Calculated properties

r²SCAN gives Al7Eu2Zn in P4mm a maximum ρλ over the transport axes of 61.2 ×10⁻¹⁶ Ω m² and a current spin polarization of -17 %. r²SCAN gives IrLa5Ru2 in I4/mcm a maximum ρλ over the transport axes of 24.9 ×10⁻¹⁶ Ω m². r²SCAN predicts that AgGe4Pd3Sr2 in P-4m2 has a maximum ρλ over the transport axes of 32.3 ×10⁻¹⁶ Ω m². r²SCAN predicts that AgAu4ZnAl2 in R-3m has a maximum ρλ over the transport axes of 10.5 ×10⁻¹⁶ Ω m².